Computed values

Within LDA, a neutral silver self-interstitial in Cu7AgO4 [P2/m, No. 10] (supercell size: 24 atoms, reference: pure elements) (remark: doubtful: it includes the strain energy of another functional's geometry) is found to have an energy of formation of 1.37 eV.